Simulation summary

Task: estimate the optB88-vdW//rev-vdW-DF2 result for CH<sub>3</sub>F on (010)-oriented NiSi with a mixed Ni/Si terminating layer (crystal axes chosen so that b < a < c) (remark: the same calculation in rev-vdW-DF2 missed its lab check).
Answer: adsorption energy E<sub>ads</sub> (negative = bound) -0.25 eV and E<sub>f</sub> [CH<sub>4</sub>(g)/HF(g)/H<sub>2</sub>(g) reference] 0.82 eV